[r²SCAN] rhombohedral Ba3W2O9 in R-3m, rhombohedral: hole effective mass in the ab plane = 4.0 m0, hole mass parallel to the c-axis = 4.8 m0
[r²SCAN+rVV10] trigonal Cs3Na3Bi2 in P3m1, trigonal: hole effective mass in the ab plane = 3.8 m0, hole mass parallel to the c-axis = 23 m0
[r²SCAN] orthorhombic C2A in Fmmm, orthorhombic: b-axis hole effective mass = 0.90 m0, mh* (∥ a) = 0.90 m0
[r²SCAN] tetragonal Zr3Ni4Bi2Sb2 in I-42m, tetragonal: hole effective mass in the ab plane = 0.41 m0